When Ca4Pt3Ag (Pmm2) is calculated with r2SCAN meta-GGA, the closest Pt–Ag contact distance is 2.74 Å, the first-neighbor distance r(Pt–Pt) is 2.79 Å and the closest Ca–Pt contact distance is 2.91 Å.
When FrY(SeO4)2 (P-3) is calculated with r2SCAN meta-GGA, the E$_{f}$ is -1.7 eV per atom.
When half-Heusler ScPdSb is calculated with r2SCAN meta-GGA, the Sc 3d orbital occupancy per atom is 1.8, the normalized first moment of the occupied Sc 3d projected density of states about the VBM is -2.58 eV, the Pd 4d orbital occupancy per atom is 9.3, the normalized first moment of the occupied Pd 4d projected density of states about the VBM is -4.16 eV, the Sb 5s orbital occupancy per atom is 1.6 and the normalized first moment of the occupied Sb 5s projected density of states about the VBM is -10.24 eV.
When Ca2MgRh4Sb3 (P-4m2) is calculated with r2SCAN meta-GGA, the Mg quadrupolar coupling constant C$_{Q}$ (absolute value) is 1.20 MHz and the highest-frequency Mg NQR line is 0.360 MHz.